Calculated properties

formula & case & theory & remark & result \\
\hline
α-Al$_2$O$_3$(0001) following HF adsorption on the bare surface to θ = 0.7 nm⁻² & reaction HF(g) → HF(surface, split or whole), 1.37 nm² cell & rev-vdW-DF2//r²SCAN+rVV10 & not checked against measurements & ΔE$_r$ averaged over coverage from 0 to this value -2.28 eV \\
initially bare monoclinic ZrO2(-111), after replacing 6.8 O per nm² by 2 Br each & reaction O(surface) + 2 HBr(g) → 2 Br(surface) + H2O(g), 1.33 nm² cell & rev-vdW-DF2//r²SCAN+rVV10 & not checked against measurements; a rebuilt layer, which a real surface needn't reach & ΔE$_r$ averaged over coverage from 0 to this value -0.58 eV; coverage-averaged reaction energy, 5.3 nm⁻² → this coverage 0.32 eV \\